Simulation summary

At the HSEsol level, Mg2AuGa2 (No. 12) shows an average DOS within approximately ±0.4 eV of the Fermi level of 0.264 states/eV per atom. At the MS2 level, Al2TeSe4 (No. 87) shows a calculated largest gap near E_F of 1.764 eV and a calculated electronic gap between occupied and empty levels of 1.764 eV. At the SG4 level, ZrTi3N (No. 221) shows an average DOS within approximately ±0.4 eV of the Fermi level of 0.999 states/eV per atom. According to GGA-PBEsol, a neutral La vacancy in Sr2LaMn2O7 (I4mm) (48-atom cell) (remark: doubtful: the average over energy may be far from the value at the Fermi level itself, and can even change the other way) has an average DOS within approximately ±0.4 eV of the Fermi level of 0.125 states/eV per atom. According to r2SCAN meta-GGA, Sc6Ga2N(111) surface (No. 225) (5.0 Å thick layer) has a surface energy per unit area of 1.38 J/m2. According to HSE06 hybrid DFT, Si substituting for Al in A15 Mo3Al (Pm-3n) (1 in 8) has an average DOS within approximately ±0.4 eV of the Fermi level of 0.386 states/eV per atom. According to rVV10, Er_W in 2H-WS2 (No. 194) (1 out of 8) has a substitution energy of 0.99 eV. At the BLYP level, neutral Zr_Al in ZrTa2Al4 (No. 139) (supercell size: 28 atoms) shows an average DOS within approximately ±0.4 eV of the Fermi level of 0.545 states/eV per atom. At the r2SCAN meta-GGA level, neutral v_Se (next to 3 Cd and 1 Zn) in CdZnSe2 (No. 31) (32-site supercell, all Δμ = 0 relative to the elemental phases) shows a defect formation enthalpy ΔH_f of 2.55 eV. At the r2SCAN meta-GGA level, Ta_Ge in Ni2Ge (No. 194) (with 25% tantalum) shows an average DOS within approximately ±0.4 eV of the Fermi level of 0.625 states/eV per atom. According to r2SCAN meta-GGA, Al2NP (P-4m2) (remark: doubtful: the average over energy may be far from the value at the Fermi level itself, and can even change the other way) has an average DOS within approximately ±0.4 eV of the Fermi level of 0.117 states/eV per atom. According to HSE06 hybrid DFT, neutral v_Ge (9-fold site) in Y2Sc4Ge3O2 (No. 139) (33-site supercell, all Δμ = 0 relative to the elemental phases) (remark: doubtful: it includes the strain energy of another functional's geometry) has a defect formation enthalpy ΔH_f of 3.62 eV.